Calculated properties

With r2SCAN+U, we obtain for Cs2MnW3O12 in R-3m a magnetization of 0.13 T.